Calculated properties

adsorbate-free wurtzite-structure ZnO(10-10), ordered monolayer of the phosphonic acid C6H6F9O3P (R-PO(OH)2 → RPO3H* + H*, R = 1H,1H,2H,2H-perfluorohexyl, H* on a surface anion), 2.98 × 10¹⁴ molecules/cm², 1 per cell | rev-vdW-DF2 (remark: this kind of calculation missed its lab check; such tilts were far too large) | tilt of the tails from the surface normal: 48 degrees
bare (100) surface of MgO, ordered monolayer of the phosphonic acid C10H6F17O3P (R-PO(OH)2 → RPO3H* + H*, R = 1H,1H,2H,2H-perfluorodecyl, H* on a surface anion), 2.84 × 10¹⁴ molecules/cm², 1 per cell | rev-vdW-DF2 (remark: this kind of calculation missed its lab check; such tilts were far too large) | tilt of the tails from the surface normal: 46 degrees
pristine (111) facet of Ag, ordered monolayer of the phosphonic acid C11H25O3P (R-PO(OH)2 → RPO3H* + ½ H2, R = undecyl), 4.63 × 10¹⁴ molecules/cm², 1 per cell | rev-vdW-DF2 (remark: this kind of calculation missed its lab check; such tilts were far too large) | tilt of the tails from the surface normal: 38 degrees
pristine (111) facet of Pt, ordered monolayer of the phosphonic acid C4H11O3P (R-PO(OH)2 → RPO3H* + ½ H2, R = butyl), 3.75 × 10¹⁴ molecules/cm², 1 per cell | rev-vdW-DF2 (remark: this kind of calculation missed its lab check; such tilts were far too large) | tilt of the tails from the surface normal: 62 degrees
bare WC(0001), ending in W, ordered monolayer of the thiol C6H6S (R-SH → RS* + ½ H2, R = phenyl), 3.42 × 10¹⁴ molecules/cm², 1 per cell | rev-vdW-DF2 (remark: this kind of calculation missed its lab check; such tilts were far too large; a ring has leant over, and binds through its carbons) | tilt of the tails from the surface normal: 66 degrees
bare (10-10) surface of GaN, ordered monolayer of the thiol C6H5F9S (R-SH → RS* + H*, R = 1H,1H,2H,2H-perfluorohexyl, H* on a surface anion), 2.03 × 10¹⁴ molecules/cm², 1 per cell | rev-vdW-DF2 (remark: this kind of calculation missed its lab check; such tilts were far too large) | tilt of the tails from the surface normal: 76 degrees
bare Au(111), ordered monolayer of the amine C10H6F17N (R-NH2 → RNH2*, R = 1H,1H,2H,2H-perfluorodecyl), 2.75 molecules per nm², 1 per cell | rev-vdW-DF2 (remark: this kind of calculation missed its lab check; such tilts were far too large; without the herringbone reconstruction) | tilt of the tails from the surface normal: 51 degrees
uncoated rutile-phase SnO2(110), ordered monolayer of the phosphonic acid C10H6F17O3P (R-PO(OH)2 → RPO3H* + H*, R = 1H,1H,2H,2H-perfluorodecyl, H* on a surface anion), 2.33 × 10¹⁴ molecules/cm², 1 per cell | rev-vdW-DF2 (remark: this kind of calculation missed its lab check; sensitive to the slab's thickness; such tilts were far too large; protons moved, so the layer isn't quite the equation's product) | tilt of the tails from the surface normal: 56 degrees
pristine (111) facet of Rh, ordered monolayer of the carboxylic acid C7HF5O2 (R-COOH → RCOO* + ½ H2, R = pentafluorophenyl), 2.68 × 10¹⁴ molecules/cm², 1 per cell | rev-vdW-DF2 (remark: this kind of calculation missed its lab check; such tilts were far too large) | tilt of the tails from the surface normal: 1 degrees
bare Ru(10-10), ordered monolayer of the thiol C8H18S (R-SH → RS* + ½ H2, R = octyl), 4.36 molecules per nm², 1 per cell | rev-vdW-DF2 (remark: this kind of calculation missed its lab check; such tilts were far too large) | tilt of the tails from the surface normal: 42 degrees
bare Ir(111), ordered monolayer of the carboxylic acid C12H24O2 (R-COOH → RCOO* + ½ H2, R = undecyl), 3.93 molecules per nm², 1 per cell | rev-vdW-DF2 (remark: this kind of calculation missed its lab check; such tilts were far too large) | tilt of the tails from the surface normal: 48 degrees
4H-SiC(0001) surface with 1 ML OH (one per outermost Si atom), ordered monolayer of the silanetriol C10H7F17O3Si (O-H* + R-Si(OH)3 → O-Si(OH)2R* + H2O, R = 1H,1H,2H,2H-perfluorodecyl), 2.44 × 10¹⁴ molecules/cm², 1 per cell | rev-vdW-DF2 (remark: this kind of calculation missed its lab check; on the hexagonally stacked one of this polytype's two terraces; such tilts were far too large; the silanes aren't cross-linked) | tilt of the tails from the surface normal: 52 degrees
monoclinic HfO2(001) hydroxylated to 7.6 bridging OH nm⁻², ordered monolayer of the silanetriol C18H40O3Si (O-H* + R-Si(OH)3 → O-Si(OH)2R* + H2O, R = octadecyl), 3.79 × 10¹⁴ molecules/cm², 1 per cell | rev-vdW-DF2 (remark: this kind of calculation missed its lab check; such tilts were far too large; the silanes aren't cross-linked) | tilt of the tails from the surface normal: 49 degrees
pristine (100) facet of Cu, ordered monolayer of the thiol C6HF5S (R-SH → RS* + ½ H2, R = pentafluorophenyl), 2.63 × 10¹⁴ molecules/cm², 1 per cell | rev-vdW-DF2 (remark: this kind of calculation missed its lab check; without the metal adatoms that real thiolates bind; such tilts were far too large) | tilt of the tails from the surface normal: 4 degrees
diamond(111), with one H on each top C atom, ordered monolayer of the alkene C10H20 (C-H* + R-CH=CH2 → C-CH2CH2R*, R = octyl), 3.65 molecules per nm², 1 per cell | rev-vdW-DF2 (remark: this kind of calculation missed its lab check; such tilts were far too large) | tilt of the tails from the surface normal: 51 degrees